{"formula": "InGaZnO4 (amorphous)", "case": "O atom (bonded to 3 In and 1 Ga; to 2 In and 1 Ga without the defect; 3.66 Å from the defect) at interstitial H (charge -1; as a hydroxyl; nearest metals In at 2.4 Å, Zn at 2.5 Å, Ga at 2.6 Å, Zn at 2.9 Å and In at 3.0 Å)", "xc": "DFT-r2SCAN", "remark": "not checked against measurements; a learned potential made the glass; the structure isn't a minimum in HSE06; it may ionize in a larger cell; metals trap two of the electrons, and in HSE06 such forms are almost never as stable as charge +1; without the cell's charged background, about 0.2 eV higher per unit of positive charge; with the core hole its sign may differ", "initial-state O 1s core-level binding energy shift relative to the O average in the defect-free film [eV]": 0.48, "defect-induced initial-state shift in the O 1s binding energy of the same atom [eV]": 0.78}
{"formula": "Ga2O3 (amorphous)", "case": "O atom (bonded to 3 Ga; 3.48 Å from the defect) at an O vacancy holding one H (charge +1; as H on metal; the missing O was bonded to 3 Ga; nearest metals Ga at 1.7 Å, Ga at 1.9 Å, Ga at 2.5 Å, Ga at 3.1 Å and Ga at 3.5 Å)", "xc": "DFT-r2SCAN", "remark": "not checked against measurements; a learned potential made the glass; without the cell's charged background, about 0.2 eV higher per unit of positive charge; with the core hole its sign may differ", "initial-state O 1s core-level binding energy shift relative to the O average in the defect-free film [eV]": 0.03, "defect-induced initial-state shift in the O 1s binding energy of the same atom [eV]": 0.01}
{"formula": "amorphous indium gallium oxide with an atomic In:Ga ratio of 1:1", "case": "O atom (bonded to 1 In and 2 Ga; 3.03 Å from the defect) at an O vacancy holding two H (charge +2; as one H on metal and a hydroxyl; the missing O was bonded to 1 In and 2 Ga; nearest metals Ga at 1.6 Å, In at 2.1 Å, Ga at 2.7 Å, Ga at 3.0 Å and In at 3.2 Å)", "xc": "DFT-r2SCAN", "remark": "not checked against measurements; a learned potential made the glass; without the cell's charged background, about 0.2 eV higher per unit of positive charge; with the core hole its sign may differ", "initial-state O 1s core-level binding energy shift relative to the O average in the defect-free film [eV]": 0.17, "defect-induced initial-state shift in the O 1s binding energy of the same atom [eV]": 0.01}
{"formula": "a-In–Ga–Zn–O with cation ratio In:Ga:Zn = 1:3:2", "case": "O atom (bonded to 1 In, 1 Ga and 1 Zn; 3.97 Å from the defect) at interstitial H (charge -1; as a hydroxyl; nearest metals Ga at 2.5 Å, Zn at 2.5 Å, Ga at 2.6 Å, In at 3.0 Å and Zn at 3.4 Å)", "xc": "DFT-r2SCAN", "remark": "not checked against measurements; a learned potential made the glass; metals trap two of the electrons, and in HSE06 such forms are almost never as stable as charge +1; without the cell's charged background, about 0.2 eV higher per unit of positive charge; with the core hole its sign may differ", "initial-state O 1s core-level binding energy shift relative to the O average in the defect-free film [eV]": -0.15, "defect-induced initial-state shift in the O 1s binding energy of the same atom [eV]": -0.04}